Calculated properties

Ga2PdRhLa in P4/nmm, (100) surface, 6.5 Å thick film; PBEsol; surface energy σ 1.37 J m-2
BiAg2SbSe4 in Imma, (110) surface, 14.3 Å thick film; PBEsol; surface energy σ 0.32 J m-2
Mo6Nb5Ta in Immm, (001) surface, 20.3 Å thick film; r2SCAN; surface energy σ 2.74 J m-2
Pb2MgS2Se in P-3m1, (10-10) surface, 14.0 Å thick film; LDA (remark: doubtful: it includes the strain energy of another functional's geometry); surface energy σ 0.60 J m-2
NiAuSn2 in Pmmn, (100) surface, 3.8 Å film; HSE06 (remark: doubtful: it includes the strain energy of another functional's geometry); surface energy σ 0.76 J m-2
ZnHgMgS3 in Imm2, (010) surface, 4.0 Å thick film; LDA (remark: doubtful: it includes the strain energy of another functional's geometry); surface energy σ 0.53 J m-2
Al2NP in Cm, (010) surface, 5.2 Å thick film; LDA (remark: doubtful: it includes the strain energy of another functional's geometry); surface energy σ 1.32 J m-2
Nb2Te3 in P2_1/m, (010) surface, 5.4 Å thick film; r2SCAN; surface energy σ 0.50 J m-2
AlPt2MgBa in I-4m2, (100) surface, 4.3 Å thick film; HSE06 (remark: doubtful: it includes the strain energy of another functional's geometry); surface energy σ 0.83 J m-2
AgSc4Mg in P4/mmm, (110) surface, 9.2 Å thick film; PBEsol; surface energy σ 1.13 J m-2
AgKF5 in C2/m, (100) surface, 12.7 Å thick film; PBEsol; surface energy σ 0.11 J m-2
GaYSe2 in R-3m, (11-20) surface, 10.1 Å thick film; PET-OMat-S (machine-learned potential); surface energy σ 0.59 J m-2